Computed values

Compound  Method  Remark  Substitutional Pt energy relative to the most stable Pt site there [eV]  Energy of the Pt–vacancy pair on the Ir lattice sites above the Pt ground-state configuration there [eV]
diffusion of Pt along the Σ11 (113)[11̄0] symmetric tilt GB in fcc Ir  RPBE  the same calculation in r2SCAN missed its lab check  0.00  1.20